hexagonal Y$_3$RuIn$_3$Si$_2$ (space group #189) by DFT-r2SCAN → calculated band gap 0.0 eV
tetragonal AgGa$_{14}$Al (space group #123) by DFT-r2SCAN (remark: metallic, and in good metals electrons carry most of the heat) → Pugh's ratio B/G 9.30, P-wave velocity V$_P$ 3.30 km s⁻¹, transverse sound velocity 1.01 km s⁻¹, average speed of sound 1.15 km s⁻¹, Debye temperature (Θ$_D$) 132 K, minimum lattice contribution to the thermal conductivity 0.44 W/(m K)
trigonal Zr$_3$TiC$_2$Se$_2$ (space group #156) by DFT-r2SCAN → ε$_1$ at 633 nm -0.16, imaginary part of the dielectric constant at a wavelength of 633 nm 10
monoclinic NaGdMgWO$_6$ (space group #4) by DFT-r2SCAN → W-site V$_{zz}$ 7.72 ×10²¹ V/m², η of the EFG at W 0.41